With transition-state theory on optB88-vdW//r2SCAN+rVV10, we obtain for HfCl4 adsorbed on a full inhibitor layer of 1,3-diisopropylimidazol-2-ylidene (bound by IiPr + H* → C9H17N2*; 0.7 per nm²) on amorphous SiO2 with 4.1 OH per nm² (1.45 nm² cell) (remark: not checked against measurements; one patch of a glass that a learned potential made; the slab has a lower form; with estimated vibrations) a Arrhenius activation energy of molecular desorption (250 °C) of 2.37 eV, a log10 of the rate constant of molecular desorption in s⁻¹ (150 °C) of -10.3, a log10 of the rate constant of molecular desorption in s⁻¹ (250 °C) of -4.9 and a log10 of the rate constant of molecular desorption in s⁻¹ (350 °C) of -1.2.